r²SCAN run on amorphous-phase InGaZnO4, In atom (bonded to 5 O; 3.94 Å from the defect) at an O vacancy holding two H (charge 0; as one H on metal and a hydroxyl; the missing O was bonded to 3 In; nearest metals In at 2.0 Å, In at 2.1 Å, In at 2.3 Å, Zn at 3.0 Å and Zn at 3.2 Å) (remark: such values missed their lab check, which had only other elements; a learned potential made the glass; it may ionize in a larger cell; includes a lasting rearrangement of the glass) finished: ¹¹⁵In nuclear quadrupole coupling constant (C_Q) = 292 MHz, EFG tensor asymmetry = 0.79
HSE06 on r2SCAN geometries run on amorphous In-Ga-Zn oxide (In:Ga:Zn = 3:1:2), Ga atom (bonded to 4 O at 1.81 to 1.90 Å), defect-free, quenched sample 6 (remark: such values missed their lab check; a learned potential made the glass) finished: ⁷¹Ga QCC (C_Q) = -16.7 MHz
optB88-vdW//rev-vdW-DF2 run on elementary step SiH2CH3* + * → SiHCH3* + H* on NiSi2(111) with Si termination (remark: the same calculation in rev-vdW-DF2 missed its lab check) finished: activation energy from the adsorbed reactant = 0.86 eV
ωB97M-V//PBE0-D3(BJ) run on gas-phase reaction Ni(EtCp)2 + H2O → Ni(EtCp)(OH) + EtCpH (remark: not checked against measurements) finished: heat of reaction at 298 K (ΔH, negative if exothermic) = 95.6 kJ/mol, ΔrG (298 K, 1 bar) = 81 kJ/mol, ΔrG (500 K, 1 bar) = 70 kJ/mol, ΔrG (700 K, 1 bar) = 59 kJ/mol
transition-state theory on optB88-vdW//r2SCAN+rVV10 run on amorphous SiO2 with 4.1 OH/nm², reaction [CO2]H* + RuO4 → [CO2]ORuO2(OH)* at a full inhibitor layer of HCOOH (bound by HCOOH + OH* → CHO2* + H2O; 4.1 per nm²), at a gas pressure of 10 Pa, in a 1.45 nm² simulation cell (remark: not checked against measurements; an unconfirmed saddle; one patch of a glass that a learned potential made; the slab has a lower form; with estimated vibrations) finished: log10 of the net rate per site in s⁻¹ at 150 °C, ignoring competing reactions = -1.5, log10 of the net rate per site in s⁻¹ at 250 °C, ignoring competing reactions = -1.3, log10 of the net rate per site in s⁻¹ at 350 °C, ignoring competing reactions = -1.1
ωB97X-D3(BJ) run on gaseous PtF2, name: platinum difluoride finished: charge on the Pt atom from Hirshfeld population analysis (HPA) = 0.46 e, Hirshfeld charge per F atom = -0.23 e, Hirshfeld spin population on the Pt atom = 1.50, Hirshfeld spin population on each F atom = 0.25
rev-vdW-DF2 run on SiH2Br2/C49-TiSi2(021) (Si-terminated, a < c < b) (remark: this method missed its lab check on binding energies; some starts fell apart, so it may be short-lived) finished: adsorption free energy in the harmonic approximation at 200 °C and 10 Pa = 0.83 eV, adsorption free energy in the harmonic approximation at 300 °C and 10 Pa = 1.07 eV, adsorption free energy in the harmonic approximation at 400 °C and 10 Pa = 1.31 eV
PW6B95-D3(BJ)//ωB97X-D3(BJ) run on gas-phase formation of Al(CH3)2I and AlClI2 from Al(CH3)2Cl and AlI3 via ligand exchange (remark: not checked against measurements) finished: heat of reaction ΔH at 298 K = 4.7 kJ/mol
harmonic transition-state theory on rev-vdW-DF2 run on elementary step AlHF* + * → AlH* + F* on Rh(111) (remark: this method missed its lab check on barriers) finished: 300 °C reverse rate constant per site at unit coverages, log10(k/s⁻¹) = 11.7
PBE0-D3(BJ) run on gaseous ReCl(CO)5 finished: electric dipole moment = 2.78 D, highest occupied molecular orbital eigenvalue, ε_HOMO = -7.33 eV, calculated E_gap (HOMO-LUMO) = 4.77 eV, ZPE = 115.8 kJ/mol, standard molar entropy S°_m(298 K) = 477 J/(mol K), calculated harmonic wavenumber of the strongest IR absorption band = 2142 1/cm
a collision-limit estimate on ωB97M-V//PBE0-D3(BJ) run on gas-phase reaction Ca(NEt2)2 → Ca(NEt2) + NEt2 (remark: not checked against measurements) finished: upper bound on log10(k∞/s⁻¹) at 200 °C = -12.6, upper bound on log10(k∞/s⁻¹) at 300 °C = -7.0, upper bound on log10(k∞/s⁻¹) at 400 °C = -3.1
PBEsol run on Te substituting for Cu at the Σ5 (310)[001] symmetric tilt grain boundary in fcc Cu, one Te atom per 0.20 nm² of boundary, pulled along its normal at 0 K with the lateral lattice held, 40-site bicrystal 3.6 Å across at its narrowest with boundaries 12 Å apart, strain counted from the clean bicrystal's length, tension positive (remark: not fully relaxed) finished: normal stress at 18% strain = 8.2 GPa
HSE06 on r2SCAN geometries run on amorphous indium gallium oxide with an atomic In:Ga ratio of 1:5, O atom (bonded to 3 Ga; 2.79 Å from the defect) at interstitial H (charge -1; as H on metal; nearest metals Ga at 1.6 Å, Ga at 2.6 Å, Ga at 3.1 Å, Ga at 3.2 Å and Ga at 3.3 Å) (remark: such values missed their lab check; a learned potential made the glass; usually not the lowest form at this charge) finished: ¹⁷O quadrupole coupling C_Q (eQV_zz/h) = 5.58 MHz
transition-state theory on optB88-vdW//r2SCAN+rVV10 run on Si0.5Ge0.5(100)-(2×1) slab with one H adsorbed on each atom of the surface dimers, reaction Si-H* + PCl3 → Si-Cl* + PHCl2, at a gas pressure of 10 Pa, in a 1.22 nm² simulation cell (remark: r2SCAN+rVV10 missed its lab check on sticking probabilities; one random arrangement of the alloy; the saddle covers only part of the step; with estimated vibrations) finished: log10 of the net rate per site in s⁻¹ at 150 °C, ignoring competing reactions = -9.4, log10 of the net rate per site in s⁻¹ at 250 °C, ignoring competing reactions = -7.6, log10 of the net rate per site in s⁻¹ at 350 °C, ignoring competing reactions = -6.3, log10 of the net rate per site in s⁻¹ at 450 °C, ignoring competing reactions = -5.4
r²SCAN run on Σ3 (111)[1-10] symmetric tilt grain boundary in fcc Ir, 12-site bicrystal supercell, smallest width 2.7 Å, 13 Å between boundaries, stretched along the boundary normal at 0 K with lateral dimensions fixed, 450 eV energy cutoff (remark: not checked against measurements; usually a few % past an instability) finished: theoretical strength σth (maximum normal stress in tension) = 47.9 GPa
HSE06-D3(BJ)//r2SCAN+rVV10 run on bare WO3(001) slab of the monoclinic polymorph, reaction SiMe3(NMe2) → SiMe3* + NMe2* (dissociative adsorption), 1.08 nm² supercell (remark: not checked against measurements; a structure isn't fully relaxed) finished: reaction energy relative to the separated reactants = -0.57 eV
r2SCAN-D4//ωB97X-D3(BJ) run on gas-phase ion-pair formation e⁻ + InMe2(iPr) → InMe(iPr)⁺ + CH3⁻ + e⁻ (remark: not checked against measurements) finished: minimum energy thermochemically required for the reaction at 0 K = 8.24 eV
harmonic transition-state theory on r2SCAN+rVV10//rev-vdW-DF2 run on the reaction MoCp(CO)2(NO)* → MoCp(CO)(NO)* + CO* on Mo(110) precovered with 11.4 O per nm², 1.75 nm² cell (remark: the same calculation in rev-vdW-DF2 missed its lab check on clean surfaces' barriers; the layer rearranges into a higher form than its reference, and a lower one may exist; the layer has a lower arrangement that the search missed; the barrier may be too high, as the path starts above the reactants' lowest state) finished: log10 of the forward rate constant in s⁻¹ at 200 °C = 0.2, log10 of the forward rate constant in s⁻¹ at 300 °C = 2.3, log10 of the forward rate constant in s⁻¹ at 400 °C = 3.7, 300 °C reverse rate constant per site at unit coverages, log10(k/s⁻¹) = -5.0
RPBE run on Au6/Ag(111), best structure from the search, no reaction with the substrate (remark: the same calculation in r2SCAN+rVV10 missed its lab check; a larger cell may hold a lower, longer shape) finished: average adatom–adatom binding energy per atom of the cluster, isolated-adatom reference (positive = attractive) = 0.11 eV, detachment energy of one atom to an isolated adatom = 0.23 eV, E_form per atom (vs. bulk metal) = 0.22 eV, Eb = (E_slab + n E_atom − E_cluster/slab)/n = 2.24 eV, splitting energy into 4-atom + 2-atom adsorbed clusters = 0.43 eV, splitting energy into 3-atom + 3-atom adsorbed clusters = 0.24 eV
RPBE//rev-vdW-DF2 run on RuO3* → RuO2* + O* on Ru(0001) precovered with 3.9 C/nm², supercell area of 1.02 nm² (remark: this method puts whole depositions too far uphill; the layer rearranges into a higher form than its reference, and a lower one may exist; an adsorbed state may be short-lived; the search may have missed a lower arrangement of the layer) finished: ΔE_rxn (species adsorbed separately) = -0.80 eV
RPBE//rev-vdW-DF2 run on Ta3I7 (space group Cmce) (remark: not checked against measurements) finished: E_form (from solid Ta and I₂ gas) = -0.46 eV per atom
optB88-vdW//rev-vdW-DF2 run on C6H6/W(110) adsorption system (remark: the same calculation in rev-vdW-DF2 missed its lab check on binding energies) finished: adsorption free energy in the harmonic approximation at 200 °C and 10 Pa = -1.11 eV, adsorption free energy in the harmonic approximation at 300 °C and 10 Pa = -0.85 eV, adsorption free energy in the harmonic approximation at 400 °C and 10 Pa = -0.59 eV
LDA run on polar Pca2₁ orthorhombic HfO2, -2% biaxial strain relative to the polar phase's (001) plane, lowest-energy orientation for this phase (remark: not checked against measurements) finished: energy relative to the polar orthorhombic Pca2_1 film = -24.3 meV per formula unit
PBEsol on HSE06 geometries run on alpha-alumina (space group #167), substitutional iron impurity at the aluminum site (Fe_Al), charge 0, spin 5/2, about C3 symmetry, nucleus: Fe with 6 O at 1.92 to 2.07 Å, part of the defect and with the most spin (remark: transition-metal guests' couplings missed their lab check; the orbital term is left out, and may be large) finished: isotropic ⁵⁷Fe hyperfine coupling constant A_iso = -16.2 MHz, anisotropic ⁵⁷Fe hyperfine coupling constant b (A∥ = a + 2b) = -0.12 MHz